Computed values

crystal	space group	method	computed HOMO-LUMO gap [eV]
calcium disilicide	P4$_{3}$32	r2SCAN	0.000